DFT results

Ca2Ni17 in R-3m by r2SCAN meta-GGA -> number of 3d electrons per nickel atom in filled states 8.8, E_F-referenced center of mass of the occupied Ni 3d partial DOS -2.14 eV
Ba5Ag3 in I4/mcm by r2SCAN meta-GGA -> number of 5p electrons per barium atom in filled states 6.0, E_F-referenced center of mass of the occupied Ba 5p partial DOS -14.66 eV, number of 4d electrons per silver atom in filled states 9.9, E_F-referenced center of mass of the occupied Ag 4d partial DOS -4.85 eV
Co4Ni7Rh in P-1 by r2SCAN meta-GGA -> number of 3d electrons per cobalt atom in filled states 7.7, E_F-referenced center of mass of the occupied Co 3d partial DOS -2.97 eV, number of 3d electrons per nickel atom in filled states 8.8, E_F-referenced center of mass of the occupied Ni 3d partial DOS -2.36 eV, number of 4d electrons per rhodium atom in filled states 8.4, E_F-referenced center of mass of the occupied Rh 4d partial DOS -3.35 eV
LiCoS4 in P21/c by r2SCAN meta-GGA -> number of 3d electrons per cobalt atom in filled states 7.7, occupied Co 3d band center relative to the valence band maximum -2.19 eV, number of 3p electrons per sulfur atom in filled states 4.4, occupied S 3p band center relative to the valence band maximum -4.09 eV
C4H6N4O in P21/c by r2SCAN+rVV10 -> number of 2p electrons per carbon atom in filled states 2.4, occupied C 2p band center relative to the valence band maximum -5.66 eV, number of 1s electrons per hydrogen atom in filled states 0.5, occupied H 1s band center relative to the valence band maximum -8.30 eV, number of 2p electrons per oxygen atom in filled states 4.8, occupied O 2p band center relative to the valence band maximum -3.66 eV
HfPdAu in P4/nmm by r2SCAN meta-GGA -> number of 5d electrons per hafnium atom in filled states 3.0, E_F-referenced center of mass of the occupied Hf 5d partial DOS -3.04 eV, number of 4d electrons per palladium atom in filled states 9.2, E_F-referenced center of mass of the occupied Pd 4d partial DOS -3.50 eV, number of 5d electrons per gold atom in filled states 9.5, E_F-referenced center of mass of the occupied Au 5d partial DOS -5.37 eV
Ca2SnS3 in Immm by r2SCAN meta-GGA -> number of 5s electrons per tin atom in filled states 1.9, occupied Sn 5s band center relative to the valence band maximum -5.56 eV, number of 5p electrons per tin atom in filled states 1.7, number of 3p electrons per sulfur atom in filled states 5.2, occupied S 3p band center relative to the valence band maximum -3.00 eV
LiCr3Cl8 in R-3m by r2SCAN+U+rVV10 -> number of 3d electrons per chromium atom in filled states 4.5, E_F-referenced center of mass of the occupied Cr 3d partial DOS -3.13 eV, number of 3p electrons per chlorine atom in filled states 5.5, E_F-referenced center of mass of the occupied Cl 3p partial DOS -4.38 eV
TbPt2In in P63/mmc by r2SCAN meta-GGA -> number of 5d electrons per terbium atom in filled states 2.1, E_F-referenced center of mass of the occupied Tb 5d partial DOS -2.92 eV, number of 5d electrons per platinum atom in filled states 9.0, E_F-referenced center of mass of the occupied Pt 5d partial DOS -3.26 eV, number of 5s electrons per indium atom in filled states 1.2, E_F-referenced center of mass of the occupied In 5s partial DOS -6.30 eV
LiAg4F5 in I4 by r2SCAN meta-GGA -> number of 4d electrons per silver atom in filled states 9.9, occupied Ag 4d band center relative to the valence band maximum -1.52 eV, number of 2p electrons per fluorine atom in filled states 5.7, occupied F 2p band center relative to the valence band maximum -3.37 eV
SrIrSbO6 in P-31c by r2SCAN meta-GGA -> number of 5d electrons per iridium atom in filled states 6.3, occupied Ir 5d band center relative to the valence band maximum -4.51 eV, number of 5s electrons per antimony atom in filled states 0.7, occupied Sb 5s band center relative to the valence band maximum -8.77 eV, number of 5p electrons per antimony atom in filled states 1.0, occupied Sb 5p band center relative to the valence band maximum -5.85 eV
Au6InGa2 in C2/c by r2SCAN meta-GGA -> number of 4s electrons per gallium atom in filled states 1.4, E_F-referenced center of mass of the occupied Ga 4s partial DOS -6.56 eV, number of 4p electrons per gallium atom in filled states 2.3, E_F-referenced center of mass of the occupied Ga 4p partial DOS -4.19 eV
La5Ta2O12 in C2/m by r2SCAN meta-GGA -> number of 2p electrons per oxygen atom in filled states 4.8, occupied O 2p band center relative to the valence band maximum -4.66 eV
Au2ZrGa in Fm-3m by r2SCAN meta-GGA -> number of 4p electrons per gallium atom in filled states 2.6, E_F-referenced center of mass of the occupied Ga 4p partial DOS -3.92 eV
Y4ZnS3 in I4/mmm by r2SCAN meta-GGA -> number of 4d electrons per yttrium atom in filled states 2.3, E_F-referenced center of mass of the occupied Y 4d partial DOS -2.80 eV, number of 3d electrons per zinc atom in filled states 9.9, E_F-referenced center of mass of the occupied Zn 3d partial DOS -7.18 eV, number of 3p electrons per sulfur atom in filled states 4.7, E_F-referenced center of mass of the occupied S 3p partial DOS -4.92 eV
Ti3PdC in Imma by r2SCAN meta-GGA -> number of 3d electrons per titanium atom in filled states 2.8, E_F-referenced center of mass of the occupied Ti 3d partial DOS -2.15 eV, number of 4d electrons per palladium atom in filled states 9.1, E_F-referenced center of mass of the occupied Pd 4d partial DOS -3.89 eV, number of 2p electrons per carbon atom in filled states 3.5, E_F-referenced center of mass of the occupied C 2p partial DOS -3.60 eV
MgZr2Pt in P4mm by r2SCAN meta-GGA -> number of 4d electrons per zirconium atom in filled states 3.1, E_F-referenced center of mass of the occupied Zr 4d partial DOS -1.76 eV, number of 5d electrons per platinum atom in filled states 9.1, E_F-referenced center of mass of the occupied Pt 5d partial DOS -3.84 eV
La2Fe14B in P42/mnm by r2SCAN meta-GGA -> number of 5d electrons per lanthanum atom in filled states 2.6, E_F-referenced center of mass of the occupied La 5d partial DOS -2.18 eV, number of 4f electrons per lanthanum atom in filled states 0.2, E_F-referenced center of mass of the occupied La 4f partial DOS -1.52 eV, number of 3d electrons per iron atom in filled states 6.7, E_F-referenced center of mass of the occupied Fe 3d partial DOS -2.45 eV
Zr2Co3Cu in P63/mmc by r2SCAN meta-GGA -> number of 4d electrons per zirconium atom in filled states 3.2, E_F-referenced center of mass of the occupied Zr 4d partial DOS -2.47 eV, number of 3d electrons per cobalt atom in filled states 7.7, E_F-referenced center of mass of the occupied Co 3d partial DOS -2.69 eV, number of 3d electrons per copper atom in filled states 9.6, E_F-referenced center of mass of the occupied Cu 3d partial DOS -3.59 eV
Li2Si in R-3m by r2SCAN meta-GGA -> number of 3p electrons per silicon atom in filled states 3.6, E_F-referenced center of mass of the occupied Si 3p partial DOS -2.31 eV
bismuth manganese oxynitrate in P312 by r2SCAN+U+rVV10 -> number of 6s electrons per bismuth atom in filled states 1.7, occupied Bi 6s band center relative to the valence band maximum -8.70 eV, number of 6p electrons per bismuth atom in filled states 1.3, occupied Bi 6p band center relative to the valence band maximum -4.43 eV, number of 3d electrons per manganese atom in filled states 4.8, occupied Mn 3d band center relative to the valence band maximum -4.46 eV
Ag3RuCl2F6 in C2/m by r2SCAN meta-GGA -> number of 4d electrons per silver atom in filled states 9.8, occupied Ag 4d band center relative to the valence band maximum -1.88 eV, number of 4d electrons per ruthenium atom in filled states 5.3, occupied Ru 4d band center relative to the valence band maximum -5.34 eV, number of 3p electrons per chlorine atom in filled states 5.5, occupied Cl 3p band center relative to the valence band maximum -2.95 eV
Pd5Sb2Te2 in C2/m by r2SCAN meta-GGA -> number of 4d electrons per palladium atom in filled states 9.3, E_F-referenced center of mass of the occupied Pd 4d partial DOS -3.26 eV, number of 5s electrons per antimony atom in filled states 1.7, E_F-referenced center of mass of the occupied Sb 5s partial DOS -9.69 eV, number of 5p electrons per antimony atom in filled states 3.2, E_F-referenced center of mass of the occupied Sb 5p partial DOS -3.91 eV
InAlF6 in C2/m by r2SCAN+rVV10 -> number of 5s electrons per indium atom in filled states 0.4, occupied In 5s band center relative to the valence band maximum -4.39 eV, number of 5p electrons per indium atom in filled states 0.5, occupied In 5p band center relative to the valence band maximum -2.74 eV, number of 3p electrons per aluminum atom in filled states 0.5, occupied Al 3p band center relative to the valence band maximum -2.89 eV
Zr3NbZn2 in Cmmm by r2SCAN meta-GGA -> number of 4d electrons per zirconium atom in filled states 3.3, E_F-referenced center of mass of the occupied Zr 4d partial DOS -1.49 eV, number of 4d electrons per niobium atom in filled states 4.5, E_F-referenced center of mass of the occupied Nb 4d partial DOS -1.27 eV, number of 3d electrons per zinc atom in filled states 9.9, E_F-referenced center of mass of the occupied Zn 3d partial DOS -7.12 eV
BP4S3Br3 in P21/m by r2SCAN+rVV10 -> number of 2p electrons per boron atom in filled states 2.3, number of 3p electrons per phosphorus atom in filled states 3.1, number of 3p electrons per sulfur atom in filled states 4.3, number of 4p electrons per bromine atom in filled states 5.2, occupied Br 4p band center relative to the valence band maximum -1.93 eV
Au4GaBi2Sb in P2/m by r2SCAN meta-GGA -> number of 5d electrons per gold atom in filled states 9.6, E_F-referenced center of mass of the occupied Au 5d partial DOS -4.76 eV, number of 4s electrons per gallium atom in filled states 1.6, E_F-referenced center of mass of the occupied Ga 4s partial DOS -6.06 eV, number of 4p electrons per gallium atom in filled states 2.1, E_F-referenced center of mass of the occupied Ga 4p partial DOS -3.61 eV
Ba2YUO6 in I4/m by r2SCAN+U -> number of 5p electrons per barium atom in filled states 5.9, occupied Ba 5p band center relative to the valence band maximum -12.13 eV, number of 4d electrons per yttrium atom in filled states 1.2, occupied Y 4d band center relative to the valence band maximum -3.39 eV, number of 6d electrons per uranium atom in filled states 1.6, occupied U 6d band center relative to the valence band maximum -3.82 eV
ZrCo4Sn in F-43m by r2SCAN meta-GGA -> number of 4d electrons per zirconium atom in filled states 3.3, E_F-referenced center of mass of the occupied Zr 4d partial DOS -2.94 eV, number of 3d electrons per cobalt atom in filled states 7.8, E_F-referenced center of mass of the occupied Co 3d partial DOS -2.66 eV, number of 5s electrons per tin atom in filled states 1.3, E_F-referenced center of mass of the occupied Sn 5s partial DOS -8.87 eV
Ba2GdO3Br in P4/nmm by r2SCAN meta-GGA -> number of 5p electrons per barium atom in filled states 5.9, occupied Ba 5p band center relative to the valence band maximum -11.34 eV, number of 5d electrons per gadolinium atom in filled states 1.5, occupied Gd 5d band center relative to the valence band maximum -1.93 eV, number of 4f electrons per gadolinium atom in filled states 7.1, occupied Gd 4f band center relative to the valence band maximum -1.77 eV
C18H4N2O4 in P21/c by r2SCAN+rVV10 -> number of 2p electrons per carbon atom in filled states 2.5, occupied C 2p band center relative to the valence band maximum -5.08 eV, number of 1s electrons per hydrogen atom in filled states 0.7, occupied H 1s band center relative to the valence band maximum -5.66 eV, number of 2p electrons per oxygen atom in filled states 4.5, occupied O 2p band center relative to the valence band maximum -3.52 eV
rhombohedral lead niobate in R3m by r2SCAN meta-GGA -> number of 2p electrons per oxygen atom in filled states 4.8, occupied O 2p band center relative to the valence band maximum -2.27 eV